- tetragonal SnCdRb<sub>2</sub>Te<sub>4</sub> in I-42m, #121: r²SCAN+rVV10 formation energy per atom -0.80 eV/atom
- orthorhombic Au<sub>2</sub>CoSc<sub>5</sub> in Pbam, #55: r²SCAN formation energy per atom -0.54 eV/atom
- tetragonal InZn<sub>2</sub>Pd<sub>5</sub> in I4/mmm, #139: r²SCAN formation energy per atom -0.56 eV/atom
- Ti2NbAlB8 in P6/mmm: r²SCAN formation energy per atom -0.74 eV/atom
- monoclinic AuYGeTe<sub>3</sub> in P2<sub>1</sub>/m, #11: r²SCAN+rVV10 formation energy per atom -0.63 eV/atom
- tetragonal NiMn<sub>2</sub>Zr<sub>3</sub> in P4/mmm, #123: r²SCAN formation energy per atom -0.13 eV/atom
- monoclinic Zn<sub>3</sub>Cr<sub>4</sub>Sc<sub>2</sub>C<sub>3</sub> in C2/c, #15: r²SCAN formation energy per atom -0.31 eV/atom
- orthorhombic AlFe<sub>9</sub>La<sub>2</sub> in Cmmm, #65: r²SCAN formation energy per atom 0.05 eV/atom